Simulation summary

| compound | system | method | remark | net growth per cycle of ruthenium at a deposition temperature of 400 °C [atoms/nm²] |
|---|---|---|---|---|
| two-step (AB) thermal ALD of Ru on single-crystal Ru(0001), A = RuOF4, B = N2H4 | doses: 10 Pa for 2 s then 100 Pa for 10 s, with 5 s purges | a mean-field microkinetic model on r2SCAN+rVV10//rev-vdW-DF2 (worse than guessing on published processes) | this model missed its lab check; self-limited growth | 0.50 |